DFT results

* dissociation of AsOBr2 into AsOBr and Br in the gas phase: CCSD(T)//ωB97X-D3(BJ) (remark: not checked against measurements) bond dissociation energy at 0 K 0.69 eV
* cubic SiC (3C, F-43m) doped with 7.6×10²⁰ cm⁻³ Te (1.56% of the C sites), neutral dopants arranged periodically, fixed undoped r2SCAN cell, without spin-orbit interaction: r2SCAN (remark: not checked against measurements) band velocity relative to the undoped band's (corrected for the array's band folding, at the Fermi surface) 1, spectral weight kept by the unfolded band (at the Fermi surface) 74 %, share of the band on Te (at the Fermi surface) 3.8 %, share of the band on the replaced atom before doping (at the Fermi surface) 0.4 %
* TaO(OH)2-OTaO(OH)2 + 2 HF reaction (aqueous, Ta-O cleavage, Ta2O5 cluster model), microsolvated by 3 additional H2O, c(preassociated etchant) = 1 mol/L, entering ligand first adds to the metal center: LC-ωPBE-D3(BJ)/SMD//B3LYP-D4 (remark: this method missed its lab check; includes the metal's uptake of water; the metal may hold too few waters; forms with a further bridge, which can be much lower, were left out) Gibbs energy of the reactant complex relative to the separated reactants (25 °C) -84.2 kJ/mol, Gibbs energy of the first transition state relative to the separated reactants (Ta-F forms and H transfer, 25 °C) -66.5 kJ/mol, Gibbs energy of the first intermediate relative to the separated reactants (with the bond whole and a new group other than water on the metal, 25 °C) -138.1 kJ/mol, Gibbs energy of the second transition state relative to the separated reactants (Ta-F forms, 25 °C) -85.3 kJ/mol, Gibbs energy of the second intermediate relative to the separated reactants (with the bond whole and a new group other than water on the metal, 25 °C) -97.9 kJ/mol, Gibbs energy of the third intermediate relative to the separated reactants (with the bond whole and a new group other than water on the metal, 25 °C) -174.8 kJ/mol
* InGaZnO4 [P2/m], Li on Zn's site next to a vacancy of O, with its cations ordered, on the O site with 3 In + 1 Zn neighbours at a mean 2.12 Å, net spin 1 μB at charge 0 and 0 μB at charge -1: r2SCAN (remark: one charge is never the lowest (negative U); one charge would lose its carrier to a band; such values missed their lab check) emission width at 0 K (hole capture at charge -1) 0.42 eV
* the reaction Ta(NH2)F3* → Ta(NH2)F2* + F* on N-terminated ε-TaN(10-11): r2SCAN+rVV10//rev-vdW-DF2 (remark: the same calculation in rev-vdW-DF2 missed its lab check) activation barrier from the adsorbed reactant 0.80 eV
* gas-phase reaction AlClF2 → AlClF + F: a collision-limit estimate on r2SCAN-D4//PBE0-D3(BJ) with Lindemann falloff (remark: not checked against measurements) log10 of an upper bound on the rate constant in s⁻¹ (300 °C, in 100 Pa of N2) -42.8
* o-HfO2 [Pca21], Si interstitial migration, path: the lowest for long-range travel along one line, charge +4: r2SCAN (remark: a rival form or path lies close; not checked against measurements) migration barrier at a hydrostatic volume change of -1.5% 1.790 eV, migration barrier at a hydrostatic volume change of +1.5% 1.912 eV, migration barrier at -2% biaxial strain in the (001) plane 1.553 eV, migration barrier at +2% biaxial strain in the (001) plane 2.218 eV, migration barrier at -1% strain under uniaxial stress along [100] 1.764 eV, migration barrier at +1% strain under uniaxial stress along [100] 1.954 eV
* amorphous 2:1:3 indium-gallium-zinc oxide, Ga atom (bonded to 4 O; 2.54 Å from the defect) at interstitial H (charge -1; as a hydroxyl; nearest metals Zn at 2.4 Å, Ga at 2.5 Å, In at 2.7 Å, In at 2.7 Å and In at 2.7 Å): r2SCAN (remark: such values missed their lab check; a learned potential made the glass; metals trap two of the electrons, and in HSE06 such forms are almost never as stable as charge +1; includes a lasting rearrangement of the glass) quadrupole coupling C_Q of ⁷¹Ga 14.8 MHz, field-gradient asymmetry η 0.24
* monoclinic P21/c phase of Hf0.5Zr0.5O2 with 6.25 cat.% La, a compensating O-vacancy site fraction of 1.56% and an uncompensated one of 1.56%, unstressed, disorder represented by a single Hf15Zr15La2O62 quasirandom cell: r2SCAN+rVV10 (remark: the gap is narrow, which makes responses unsure) mean Born effective charge of La 4.00 e, mean Born effective charge of Hf 5.18 e, mean Born effective charge of Zr 5.17 e, mean Born effective charge of O -2.63 e
* HCl adsorbed on Al/Sc-terminated Al3Sc(111) precovered with 8.6 Cl per nm², 1.16 nm² cell: optB88-vdW//rev-vdW-DF2 (remark: the same calculation in rev-vdW-DF2 missed its lab check on clean surfaces) adsorption energy (negative if bound) -0.22 eV
* hydroxylated anatase TiO2(001), with 4.7 terminal OH per nm², after adsorbing 0.8 HCl per nm², removal of one surface atom as H2O(g), 1.28 nm² cell: RPBE//r2SCAN+rVV10 (remark: not checked against measurements; a rebuilt layer, which a real surface needn't reach; an upper bound) removal energy (at the easiest site found, with any ligands taken from the surface) 0.16 eV
* wurtzite-type AlN with magnesium substituted on 8.33% and hafnium on 8.33% of the cation sites, (0001) film, equibiaxial strain +1%, one SQS realization, cell contents Al40Mg4Hf4N48: PBEsol (remark: not checked against measurements) lattice constant a 3.212 Å, lattice constant c 4.961 Å
* gas-phase dissociation SiF4(PMe3)⁺ (in loosely held pieces) → SiF3(PMe3)⁺ + F: ωB97M-V//ωB97X-D3(BJ) (remark: not checked against measurements) dissociation energy at 0 K 3.54 eV
* Al(111)/w-Al0.67Sc0.33N(0001)/Al(111) capacitor in short circuit, 8 cation planes thick, ordered alloy with zigzag chains of the rarer cation, fcc Al strained to fit the film, abrupt single-domain model, with 1/3 F added for each outermost cation at its top interface: PBEsol on r2SCAN+rVV10 geometries (remark: not checked against measurements; an electrode reconstructed; such voltages were far off in lab checks, mostly with the wrong sign) built-in voltage (top electron barrier minus bottom, at zero displacement field) 0.29 V
* O vacancy with added H near the amorphous SiO2/amorphous InGaZnO4 interface (model 2), within non-crystalline InGaZnO4, 6.6 Å from interface no. 1: TASK (remark: one site in one model; the glass itself may hold the carrier; the passivant doesn't stay bonded at the defect; includes a wider rearrangement of the stack; its depth differs with its charge; the same calculation in HSE06 missed its lab check) transition level above valence band of amorphous InGaZnO4 (+3/+1) 2.25 eV
* (10-10)-oriented 180° domain wall in Al0.500Zn0.250Ti0.250N with the wurtzite structure, zigzag inversion domain boundary (IDB*), single random configuration of 216 sites: PBEsol on r2SCAN+rVV10 geometries (remark: not checked against measurements) wall energy 167 mJ/m², mean barrier for the wall to move one step, held flat 273 mJ/m²
* Mo(CH3NCH2) adsorbed on Mo/N-terminated β-Mo2N(001): optB88-vdW//rev-vdW-DF2 (remark: the same calculation in rev-vdW-DF2 missed its lab check) formation energy (against Mo(s), CH4(g), NH3(g) and H2(g)) 2.58 eV
* the gas-phase reaction PCl3 → PCl2 + Cl: a collision-limit estimate on PBE0-D3(BJ) (remark: not checked against measurements) log10 of an upper bound on the high-pressure rate constant in s⁻¹ (200 °C) -17.7, log10 of an upper bound on the high-pressure rate constant in s⁻¹ (300 °C) -11.6, log10 of an upper bound on the high-pressure rate constant in s⁻¹ (400 °C) -7.4
* B in bcc W at the Σ = 3 symmetric tilt boundary, GB plane (111), rotation axis [1-10], one solute per 0.70 nm² of boundary area: r2SCAN (remark: not checked against measurements) free-surface segregation energy from an interstitial site in bulk W (negative if bound) (solute at its most stable site on either fracture surface) -2.42 eV
* Cu [Fm-3m], B-H interstitial pair, 3.72 Å pair in a 108-site cell, first shells of 6 Cu for B and 6 Cu for H, 1 host atom common to both: PBEsol on rescaled r2SCAN geometries (remark: not checked against measurements; the lone B has another site of nearly the same energy) binding energy (positive if they attract) -0.022 eV
* LaPd2Si2 [I4/mmm], averaged over orientations, single crystal with fully diffuse surfaces: r2SCAN with spin–orbit coupling + a Boltzmann size-effect model (remark: not checked against measurements; its bulk resistivity comes from a calculation that missed its lab check) thin-film resistivity at 295 K (5 nm thick) 34.5 μΩ cm, thin-film resistivity at 295 K (10 nm thick) 27.6 μΩ cm, thin-film resistivity at 295 K (20 nm thick) 24.0 μΩ cm, thin-film resistivity at 295 K (50 nm thick) 21.9 μΩ cm
* α-cristobalite SiO2(101) surface with 4.9 Si-CH3 groups per nm², C atom (in C5H8O2; bonded to O and 2 C, and to C of the surface) of reacted acetylacetone (enol) (turned into C6H11O2 (with CH3 from the slab, on Si)), adsorbed at a surface density of 0.61 × 10¹⁴ per cm²: PBEsol ΔSCF on r2SCAN+rVV10 geometries (remark: not checked against measurements; other products may be lower) core-level C 1s binding-energy shift (relative to C bonded to O and 2 C in gaseous Hacac, 1.31, 1.38 and 1.49 Å from its heavy neighbours) -1.20 eV
* electron-attachment-induced fragmentation of vapor-phase FeF2(CO)3 into FeF(CO)3⁻ and neutral F: PBE0-D3(BJ)//ωB97X-D3(BJ) (remark: not checked against measurements) thermochemical threshold energy at 0 K 1.31 eV
* Al,F-codoped t-ZrO2 (P42/nmc) with 12.5% Al on the cation sublattice and 6.25% F on the anion sublattice, unstressed, disorder represented by a single Zr28Al4O60F4 quasirandom cell: LDA (remark: the same calculation in r2SCAN+rVV10 missed its lab check; the polar phase is strongly distorted; a more distorted form of the stress-free polar phase is lower) energy relative to the polar Pca21 phase -42.7 meV per formula unit